DFT results

With r²SCAN, we obtain for KLaSn₂O₆ (space group P4/mmm) (uniaxial strain ε = +2.4% along [100]) a volume of 13.6 Å³ per atom.